compound, space group, case, theory, remark, result
Ba2Cd, "I4/mmm, no. 139", "(110) facet, 14.8 Å film", DFT-LDA, -, work function φ 2.7 eV
Ga3As2Sb, "P-4m2, no. 115", "neutral point defect As_Sb, 24-atom cell", r2SCAN meta-GGA, -, mean outward relaxation of the nearest neighbours around the defect -0.124 angstrom; maximum atomic displacement in the host lattice 0.127 angstrom
NbRh, P4/mmm, "Bi substituting for Nb, 1 in 16", DFT (PBEsol), -, "near-Fermi-level density of states (DOS, window half-width ≈ 0.4 eV) 0.793 states/eV per atom"
NbVC, Pnma, -, vdW-DF3-opt2, -, "near-Fermi-level density of states (DOS, window half-width ≈ 0.4 eV) 0.606 states/eV per atom"
ZrAuAl2, "P4/mmm, no. 123", "point defect Li_Au, 1 in 8", DFT (PBEsol), -, "near-Fermi-level density of states (DOS, window half-width ≈ 0.4 eV) 0.409 states/eV per atom"
Sr2ScAgTe4, "P2/m, no. 10", -, GW (G₀W₀@r2SCAN), -, calculated electronic band gap 1.3 eV
CsKLi2Cd2O4, "Cm, no. 8", -, vdW-DF-C09, -, formation energy per atom -1.6 eV/atom
Ca5Mg, "P4/mmm, no. 123", -, DFT (PBEsol), -, calculated electronic band gap 0.0 eV
Al2O3, "P21/c, no. 14", -, r2SCAN meta-GGA, -, a 3.157 angstrom; cell parameter along the b axis 12.04 angstrom; unit-cell edge length c 5.207 angstrom; β (conventional cell) 105.5 °
SrTeO4, P2/c, "(010) surface, 6.0 Å film", HSE06 hybrid DFT, -, surface energy per unit area 0.4 J m⁻²
Sc2Ir5B2Si, "P4/mbm, no. 127", -, MVS, -, "near-Fermi-level density of states (DOS, window half-width ≈ 0.4 eV) 0.223 states/eV per atom"
LiBa5Nb4O15, "R-3m, no. 166", -, r2SCAN+D3(BJ), -, formation energy per atom -3.2 eV/atom
GeSiCSn, Cm, "Al substituting for Ge (site 1 of 3), 1 in 6", HSE06 hybrid DFT, -, "near-Fermi-level density of states (DOS, window half-width ≈ 0.4 eV) 0.079 states/eV per atom"
Ba2SrB2O6, "C2/m, no. 12", -, DFT (PBEsol), -, Voigt–Reuss–Hill shear modulus 33.48 GPa; Young's modulus (Voigt–Reuss–Hill average) 88.37 GPa; Poisson's ratio (Voigt–Reuss–Hill average) 0.320; aggregate compressional wave velocity V_P 5.004 km/s; isotropic aggregate V_S 2.577 km/s
V4FeS4, "I4/m, no. 87", -, r2SCAN meta-GGA, -, magnetization M 0.2 μ_B/atom
Na2NiVF7, "Imma, no. 74", -, r2SCAN meta-GGA, not the ground state, highest spin magnetic moment among all atomic sites 1.753 μB